We ran r2SCAN on r2SCAN+rVV10 geometries on a Ti atom (in Cl3Ti; bonded to 3 Cl, and to 2 O of the surface) of the adsorbed product of the step O-H* + TiCl4 → O-TiCl3* + HCl on anatase TiO₂(001) hydroxylated to 4.7 terminal OH groups/nm² (coverage 0.78 × 10¹⁴ cm⁻²) (remark: the real surface's full reconstruction is left out; the product may have lower forms) and found that its net Bader charge of the titanium atom in the ground state is 2.13 e.
We ran r2SCAN on substitutional Ti on the Cu site at the (111) extrinsic stacking fault in Cu (Fm-3m) and found that its QTAIM charge of Ti in the site adjacent to the fault plane is 1.39 e, its dNN(Ti), site closest to fault plane is 2.564 Å, its Bader charge on Ti in the bulk-like region far from the fault is 1.38 e, its shortest bond length of Ti in the bulk-like region away from the fault is 2.564 Å and its defect relaxation volume away from the fault, in the bulk-like region is 5.2 Å3.
When Ti on Ir's site at the top of the slip by 1/6[11-2] on (111) in Ir (Fm-3m) is calculated with r2SCAN, the QTAIM charge of Ti in the site adjacent to the fault plane is 1.62 e, the dNN(Ti), site closest to fault plane is 2.656 Å, the Bader charge on Ti in the bulk-like region far from the fault is 1.61 e, the shortest bond length of Ti in the bulk-like region away from the fault is 2.698 Å and the defect relaxation volume away from the fault, in the bulk-like region is 0.4 Å3.
When a Ti atom (bonded to 4 N, and to Mo of the surface) of intact adsorbed Ti(NMe2)4 on bare Mo(110) (coverage 0.89 per nm²) is calculated with r2SCAN on r2SCAN+rVV10 geometries, the net Bader charge of the titanium atom in the ground state is 1.82 e, the Ti Bader charge (core-hole state, incl. hole charge) is 1.43 e and the ΔN_Bader of the adsorbate (core-hole state minus ground state, overestimates charge transfer) is 1.15.
When an extra Ti atom in amorphous Ru37Ta37N26 (relaxed from the largest voids, mean over sites) is calculated with r2SCAN (remark: a learned potential made the glass), the electrons lost by Ti at the lowest-barrier hop's transition state (Bader analysis) is 1.49 e, the volume of the Bader basin of Ti at the easiest hop's saddle is 9.2 Å3, the local moment on the Ti atom at the top of the lowest migration barrier is 0.0 μB and the distance between Ti and the closest neighboring atom at the saddle point of the lowest-barrier jump is 2.04 Å.
We ran r2SCAN on r2SCAN+rVV10 geometries on a surface Ti atom (bonded to 3 O, and to O of the adsorbate; 0.6 Å above the adsorbate-free surface's top heavy atom) beside reacted O3 (split into O (on Ti) and O2 (on Ti)) on O-terminated TiN(111) (1 ML of O on the sites of the next N layer, with H on one third of the O atoms) (coverage 1.08 × 10¹⁴ cm⁻²) (remark: an idealized termination; other products may be lower) and found that its net Bader charge of the titanium atom in the ground state is 2.23 e and its Ti Bader charge (core-hole state, incl. hole charge) is 1.89 e.
When a surface Ti atom (bonded to 8 Si, and to Cl of the adsorbate; 0.1 Å above the adsorbate-free surface's top heavy atom) beside reacted MoO2Cl2 (split into ClMoO2 (on Si and Ti) and Cl (on Ti)) on clean C54-TiSi₂(001) slab (coverage 0.64 × 10¹⁴ cm⁻²) is calculated with r2SCAN on r2SCAN+rVV10 geometries (remark: the thin slab distorts; the surface is metastable, as it has a lower form; other products may be lower), the net Bader charge of the titanium atom in the ground state is 1.39 e and the Ti Bader charge (core-hole state, incl. hole charge) is 0.98 e.
We ran r2SCAN on r2SCAN+rVV10 geometries on a surface Ti atom (bonded to 6 O; 3.6 Å below the surface's top heavy atom; one of 4 alike) of hydroxylated tetragonal SrTiO3(001), SrO-ended, with 3.3 OH that bridge two Sr and 3.3 lattice OH per nm² (remark: the real surface's full reconstruction is left out; the surface is metastable, as it has a lower form) and found that its net Bader charge of the titanium atom in the ground state is 2.30 e and its Ti Bader charge (core-hole state, incl. hole charge) is 2.08 e.